[RPBE] near-interface Si dangling bond backed by three O, SiO2 on Si0.75Ge0.25(001) strained to Si, 3.6 Å into the amorphous SiO2 from interface 2, total charge 0, reaction: Si-F + H2O → Si-OH + HF (remark: one path at one site in one model; not checked against measurements): energy of the initial state relative to the neutral passivated site alone and H2O in the gas = 0.34 eV, energy of the transition state relative to the neutral passivated site alone and H2O in the gas = 1.59 eV
[DFT-HSE06] a C dangling bond (backed by three Si) near the interface of SiO2 on the polar faces of 4H-SiC, 0.8 Å into the 4H-SiC from interface 2, the C face, (000-1), of 4H-SiC against SiO2, total charge 0, reaction: C-H + H2O → C-OH + H2 (remark: one path at one site in one model; an end point may not be fully relaxed; the reactants have a lower arrangement; not checked against measurements): energy of the initial state relative to the neutral passivated site alone and H2O in the gas = 0.14 eV
[RPBE] Si dangling bond bonded to two O atoms and one Si atom near the interface between SiO2 and Si(110), 1.4 Å into the amorphous SiO2 from interface 1, total charge 0, reaction: Si-H + H2O → Si-OH + H2 (remark: one path at one site in one model; not checked against measurements): energy of the initial state relative to the neutral passivated site alone and H2O in the gas = 0.19 eV, energy of the transition state relative to the neutral passivated site alone and H2O in the gas = 1.86 eV